compound, symmetry, method, volume [Å³ per atom]
Ga4NPAs2, Pmm2, GFN1-xTB (tight binding), 20.5